Simulation summary

Y₄RuIr₃ (I4/mmm) by DFT (r2SCAN) -> formation energy from the elements -0.74 eV atom⁻¹
MoCr3Pd12 (P4/mmm) by DFT (r2SCAN) -> formation energy from the elements -0.13 eV atom⁻¹
Y4InSn3 (Pmm2) by DFT (r2SCAN) -> formation energy from the elements -0.81 eV atom⁻¹
WMo₃ (Immm) by DFT (r2SCAN) -> formation energy from the elements 0.00 eV atom⁻¹
ScCrCo₂Sb₂ (Pmn2₁) by DFT (r2SCAN) -> formation energy from the elements -0.33 eV atom⁻¹
TiNiIrGa (I4̄m2) by DFT (r2SCAN) -> formation energy from the elements -0.72 eV atom⁻¹
V₂RhPd (P4/mmm) by DFT (r2SCAN) -> formation energy from the elements -0.32 eV atom⁻¹
LiCu₃TiS₄ (P4̄3m) by DFT (r2SCAN) -> formation energy from the elements -0.97 eV atom⁻¹